First-principles data

SCAN predicts that HfZr4O10 (space group I4/mmm) has an effective mass of electrons of 0.88 m0.
DFT (r2SCAN) gives SnPbSc2O6 (space group R3, rhombohedral) an effective mass of electrons of 0.78 m0.
WC gives Al5P4As (space group Imm2) (-3% uniaxial strain along [100], other dimensions held) (remark: doubtful) an effective mass of electrons of 0.32 m0.
DFT (PBE) gives cubic lithium antimonide ((111)-plane biaxial strain: +1.2%) an effective mass of electrons of 0.36 m0.
optB88-vdW gives BaB2ZrO6 (space group R-3, rhombohedral) (+2% (0001) biaxial strain, out-of-plane dimension fixed) an effective mass of electrons of 1.14 m0.
DFT (PBEsol) gives CsRbSiBrI5 (space group Imm2) (+1.6% biaxial strain in the (001) plane) (remark: doubtful: the gap is so narrow that the bands may be inverted) an effective mass of electrons of 0.25 m0.
DFT (PBE) gives GaAl2BP4 (space group Pm) an effective mass of electrons of 0.33 m0.
DFT (r2SCAN) gives wurtzite SiGe (space group P63mc) (+1.5% biaxial strain in the (0001) plane) an effective mass of electrons of 0.13 m0.